Computed values

At the r²SCAN level, AgGa5Al4 (#12) shows a Drude plasma energy ħΩ_p of 7.02 eV, an RMS Fermi velocity of 10.1 ×10⁵ m/s, a ρλ of 10.9 ×10⁻¹⁶ Ω m², a minimum plasma energy ħω_p of 5.14 eV, a highest plasma frequency ωp in any direction of 8.26 eV and a best-axis ρλ of 8.45 ×10⁻¹⁶ Ω m². At the r²SCAN level, CaPd4P2 (#65) shows a Drude plasma energy ħΩ_p of 3.61 eV, an RMS Fermi velocity of 4.75 ×10⁵ m/s, a ρλ of 20.3 ×10⁻¹⁶ Ω m², a minimum plasma energy ħω_p of 3.23 eV, a highest plasma frequency ωp in any direction of 3.94 eV and a best-axis ρλ of 18.0 ×10⁻¹⁶ Ω m². At the r²SCAN level, Cu2Zn2Ga (C2/m) shows a Drude plasma energy ħΩ_p of 8.44 eV, an RMS Fermi velocity of 12.3 ×10⁵ m/s, a ρλ of 8.94 ×10⁻¹⁶ Ω m², a minimum plasma energy ħω_p of 8.00 eV, a highest plasma frequency ωp in any direction of 8.96 eV and a best-axis ρλ of 7.85 ×10⁻¹⁶ Ω m². According to r²SCAN, La3Co2Cu4 (C2/m) has a Drude plasma energy ħΩ_p of 2.16 eV, an RMS Fermi velocity of 2.25 ×10⁵ m/s, a ρλ of 26.4 ×10⁻¹⁶ Ω m², a minimum plasma energy ħω_p of 1.70 eV, a highest plasma frequency ωp in any direction of 2.55 eV and a best-axis ρλ of 19.4 ×10⁻¹⁶ Ω m². At the r²SCAN level, Ti4AgAu (#123) shows a Drude plasma energy ħΩ_p of 3.74 eV, an RMS Fermi velocity of 4.64 ×10⁵ m/s, a ρλ of 17.3 ×10⁻¹⁶ Ω m², a minimum plasma energy ħω_p of 3.68 eV, a highest plasma frequency ωp in any direction of 3.84 eV and a best-axis ρλ of 15.2 ×10⁻¹⁶ Ω m². According to r²SCAN, Ni5Ge (#65) has a Drude plasma energy ħΩ_p of 4.39 eV, an RMS Fermi velocity of 3.10 ×10⁵ m/s, a ρλ of 10.1 ×10⁻¹⁶ Ω m², a minimum plasma energy ħω_p of 4.04 eV, a highest plasma frequency ωp in any direction of 4.91 eV and a best-axis ρλ of 8.26 ×10⁻¹⁶ Ω m². According to r²SCAN, NaSrCd2F8 (Pmmm) has a Drude plasma energy ħΩ_p of 0.94 eV, an RMS Fermi velocity of 0.86 ×10⁵ m/s, a ρλ of 57.9 ×10⁻¹⁶ Ω m², a minimum plasma energy ħω_p of 0.45 eV, a highest plasma frequency ωp in any direction of 1.16 eV and a best-axis ρλ of 41.9 ×10⁻¹⁶ Ω m². According to r²SCAN, Rh4AsP (P4/mmm) has a Drude plasma energy ħΩ_p of 6.38 eV, an RMS Fermi velocity of 8.46 ×10⁵ m/s, a ρλ of 10.4 ×10⁻¹⁶ Ω m², a minimum plasma energy ħω_p of 6.08 eV, a highest plasma frequency ωp in any direction of 6.53 eV and a best-axis ρλ of 9.89 ×10⁻¹⁶ Ω m². At the r²SCAN+rVV10 level, Ca4Bi2Sb (#122) shows a Drude plasma energy ħΩ_p of 1.91 eV, an RMS Fermi velocity of 2.49 ×10⁵ m/s, a ρλ of 38.1 ×10⁻¹⁶ Ω m², a minimum plasma energy ħω_p of 1.82 eV, a highest plasma frequency ωp in any direction of 1.95 eV and a best-axis ρλ of 36.1 ×10⁻¹⁶ Ω m². According to r²SCAN, Mg4Cu3Au (#123) has a Drude plasma energy ħΩ_p of 8.01 eV, an RMS Fermi velocity of 11.8 ×10⁵ m/s, a ρλ of 9.30 ×10⁻¹⁶ Ω m², a minimum plasma energy ħω_p of 7.80 eV, a highest plasma frequency ωp in any direction of 8.11 eV and a best-axis ρλ of 9.16 ×10⁻¹⁶ Ω m². According to r²SCAN, YbAlB4 (Cmmm) has a Drude plasma energy ħΩ_p of 3.22 eV, an RMS Fermi velocity of 3.60 ×10⁵ m/s, a ρλ of 19.0 ×10⁻¹⁶ Ω m², a minimum plasma energy ħω_p of 2.21 eV, a highest plasma frequency ωp in any direction of 4.42 eV and a best-axis ρλ of 11.0 ×10⁻¹⁶ Ω m². According to r²SCAN, Hf4AlC3 (#194) has a Drude plasma energy ħΩ_p of 3.37 eV, an RMS Fermi velocity of 6.25 ×10⁵ m/s, a ρλ of 27.2 ×10⁻¹⁶ Ω m², a minimum plasma energy ħω_p of 1.90 eV, a highest plasma frequency ωp in any direction of 3.90 eV and a best-axis ρλ of 20.5 ×10⁻¹⁶ Ω m². According to r²SCAN, CaMgAg (#12) has a Drude plasma energy ħΩ_p of 5.03 eV, an RMS Fermi velocity of 6.92 ×10⁵ m/s, a ρλ of 14.6 ×10⁻¹⁶ Ω m², a minimum plasma energy ħω_p of 4.19 eV, a highest plasma frequency ωp in any direction of 5.65 eV and a best-axis ρλ of 12.3 ×10⁻¹⁶ Ω m². At the r²SCAN+U level, MgNi2SbO6 (#146) shows a Drude plasma energy ħΩ_p of 1.61 eV, an RMS Fermi velocity of 2.25 ×10⁵ m/s, a ρλ of 45.8 ×10⁻¹⁶ Ω m², a minimum plasma energy ħω_p of 1.48 eV, a highest plasma frequency ωp in any direction of 1.84 eV and a best-axis ρλ of 37.4 ×10⁻¹⁶ Ω m². At the r²SCAN level, Y3MgGa (#63) shows a Drude plasma energy ħΩ_p of 1.46 eV, an RMS Fermi velocity of 1.95 ×10⁵ m/s, a ρλ of 49.3 ×10⁻¹⁶ Ω m², a minimum plasma energy ħω_p of 1.22 eV, a highest plasma frequency ωp in any direction of 1.84 eV and a best-axis ρλ of 34.2 ×10⁻¹⁶ Ω m². According to r²SCAN, HfZr2Ga (#123) has a Drude plasma energy ħΩ_p of 4.05 eV, an RMS Fermi velocity of 4.31 ×10⁵ m/s, a ρλ of 13.2 ×10⁻¹⁶ Ω m², a minimum plasma energy ħω_p of 3.87 eV, a highest plasma frequency ωp in any direction of 4.13 eV and a best-axis ρλ of 12.8 ×10⁻¹⁶ Ω m². According to r²SCAN, Au4SnGe2 (C2/m) has a Drude plasma energy ħΩ_p of 4.62 eV, an RMS Fermi velocity of 7.04 ×10⁵ m/s, a ρλ of 17.6 ×10⁻¹⁶ Ω m², a minimum plasma energy ħω_p of 3.35 eV, a highest plasma frequency ωp in any direction of 6.10 eV and a best-axis ρλ of 11.0 ×10⁻¹⁶ Ω m². According to r²SCAN, TaNb2W2 (#63) has a Drude plasma energy ħΩ_p of 6.84 eV, an RMS Fermi velocity of 5.88 ×10⁵ m/s, a ρλ of 6.91 ×10⁻¹⁶ Ω m², a minimum plasma energy ħω_p of 5.92 eV, a highest plasma frequency ωp in any direction of 7.66 eV and a best-axis ρλ of 5.56 ×10⁻¹⁶ Ω m². At the r²SCAN level, La6Cu2Au (Immm) shows a Drude plasma energy ħΩ_p of 1.79 eV, an RMS Fermi velocity of 1.88 ×10⁵ m/s, a ρλ of 32.1 ×10⁻¹⁶ Ω m², a minimum plasma energy ħω_p of 1.68 eV, a highest plasma frequency ωp in any direction of 1.95 eV and a best-axis ρλ of 26.8 ×10⁻¹⁶ Ω m². According to r²SCAN, Cu2HfAl (#194) has a Drude plasma energy ħΩ_p of 3.82 eV, an RMS Fermi velocity of 5.19 ×10⁵ m/s, a ρλ of 18.1 ×10⁻¹⁶ Ω m², a minimum plasma energy ħω_p of 3.74 eV, a highest plasma frequency ωp in any direction of 3.98 eV and a best-axis ρλ of 15.1 ×10⁻¹⁶ Ω m². According to r²SCAN+rVV10, Y8PdTe4Se3 (R-3m) has a Drude plasma energy ħΩ_p of 2.27 eV, an RMS Fermi velocity of 3.72 ×10⁵ m/s, a ρλ of 39.6 ×10⁻¹⁶ Ω m², a minimum plasma energy ħω_p of 2.23 eV, a highest plasma frequency ωp in any direction of 2.36 eV and a best-axis ρλ of 35.8 ×10⁻¹⁶ Ω m². According to r²SCAN, UNi2P2 (#139) has a Drude plasma energy ħΩ_p of 2.35 eV, an RMS Fermi velocity of 2.53 ×10⁵ m/s, a ρλ of 23.7 ×10⁻¹⁶ Ω m², a minimum plasma energy ħω_p of 2.08 eV, a highest plasma frequency ωp in any direction of 2.81 eV and a best-axis ρλ of 17.3 ×10⁻¹⁶ Ω m². According to r²SCAN, FeAl3Si2 (#108) has a Drude plasma energy ħΩ_p of 1.90 eV, an RMS Fermi velocity of 3.40 ×10⁵ m/s, a ρλ of 49.9 ×10⁻¹⁶ Ω m², a minimum plasma energy ħω_p of 1.49 eV, a highest plasma frequency ωp in any direction of 2.54 eV and a best-axis ρλ of 28.4 ×10⁻¹⁶ Ω m². According to r²SCAN+rVV10, La6Se5S (#12) has a Drude plasma energy ħΩ_p of 4.18 eV, an RMS Fermi velocity of 5.47 ×10⁵ m/s, a ρλ of 16.4 ×10⁻¹⁶ Ω m², a minimum plasma energy ħω_p of 3.82 eV, a highest plasma frequency ωp in any direction of 4.41 eV and a best-axis ρλ of 15.0 ×10⁻¹⁶ Ω m².